At the r²SCAN level, K2PtN4O8Cl2 (P21/c) shows a SOC-corrected cohesive energy of 3.78 eV/atom.

At the r²SCAN level, IrK2Rb2O4 (C2/m) shows a SOC-corrected cohesive energy of 3.69 eV/atom.

At the r²SCAN level, IrNa3H6 (Pnma) shows a SOC-corrected cohesive energy of 2.83 eV/atom.

According to r²SCAN, Hf2Li5F13 (C2/m) has a SOC-corrected cohesive energy of 5.16 eV/atom.

At the r²SCAN level, ZnRhNiTa (I-4m2) shows a SOC-corrected cohesive energy of 5.14 eV/atom.

At the r²SCAN level, NaWO2(PO4) (P21/c) shows a SOC-corrected cohesive energy of 5.61 eV/atom.

According to r²SCAN, W4Nb3La7O30 (P-1) has a SOC-corrected cohesive energy of 6.86 eV/atom.

According to r²SCAN, TiHfON2 (I4mm) has a SOC-corrected cohesive energy of 6.89 eV/atom.

At the r²SCAN level, Ir2CaP2 (P3221) shows a SOC-corrected cohesive energy of 5.33 eV/atom.

According to r²SCAN, LiTaN2 (C2/c) has a SOC-corrected cohesive energy of 5.93 eV/atom.

According to r²SCAN, HfLi2K2S4 (C2/m) has a SOC-corrected cohesive energy of 4.17 eV/atom.

According to r2SCAN+rVV10, HfNaKCl6 (P-31c) has a SOC-corrected cohesive energy of 4.02 eV/atom.